DFT results

Crystal & Symmetry & Case & Method & Remark & Result \\
\hline
Li3H3ICl2Br3 & Cm & - & DFT (PBEsol) & - & transverse speed of sound in a polycrystal 1.304 km/s; elastic Debye temperature 152.2 K \\
monoclinic Pd3 S3 Se2 Te1 & #8 & - & rVV10 & - & formation energy -0.28 eV/atom \\
monoclinic N6 Zn1 & #5 & +1% uniaxial strain along [100] & r2SCAN meta-GGA & - & lowest optical phonon at the zone centre (negative if imaginary) 56.03 cm⁻¹; mean electronic relative permittivity 2.922; long-wavelength refractive index (mean over directions) 1.709 \\
tetragonal ordered AlP$_{0.5}$As$_{0.5}$ & #115 & at 8 GPa & r2SCAN meta-GGA & - & change in volume -7.784 % \\
La2VNiO6 & R-3 & - & HISS & not the ground state & volume 11.7 Å³/atom \\
monoclinic Mg1 S1 Se1 Te2 Zn3 & #6 & - & PET-OMat-S (machine-learned potential) & - & formation energy -0.66 eV/atom \\
BaVPO6 & P312 & - & GW (G0W0 from r²SCAN) & - & theoretical smallest direct gap 3.220 eV \\
hexagonal Al1 C2 Mo4 Sn1 & #187 & - & r²SCAN+SOC & - & volume 14.0 Å³/atom \\
RbNaPtH2 & R3m & - & DFT (PBEsol) & - & bulk modulus 13 GPa \\
tetragonal Ag1 Al2 Cu1 Se4 & #121 & - & vdW-DF-cx & - & formation energy -0.53 eV/atom \\
hexagonal Cs1 Nd1 S2 & #194 & +3% biaxial strain in the (0001) plane, other dimensions held & PBEsol+SOC & - & net magnetic moment 0.74 μB/atom \\
orthorhombic Mo1 N1 Nb1 & #31 & - & DFT-LDA & doubtful: it includes the strain energy of another functional's geometry & formation energy -0.87 eV/atom \\
Sr5Sb2OTe & P4/mmm & - & HSE06 hybrid DFT & - & elastic constant C13 20.23 GPa; elastic constant C33 74.31 GPa; elastic constant C44 20.11 GPa; Poisson's ratio (Hill average) 0.236; longitudinal speed of sound in a polycrystal 3.996 km/s; transverse speed of sound in a polycrystal 2.349 km/s \\
V2AlC MAX phase & P63/mmc & -2% uniaxial strain along [11-20] & HSE06 hybrid DFT & - & lowest optical phonon at the zone centre (negative if imaginary) 114.6 cm⁻¹ \\
AlInF4 & C2/c & - & r2SCAN meta-GGA & - & density 4.496 g/cm³; mean distance to the nearest neighbour 1.914 Å; lattice constant a 13.56 Å; lattice constant b 4.955 Å; lattice constant c 5.137 Å; β of the conventional cell 111.2 ° \\
triclinic Al2 Cd1 Se6 Zn2 & #1 & - & r²SCAN+D4 & - & mean electronic relative permittivity 5.741; long-wavelength refractive index (mean over directions) 2.396 \\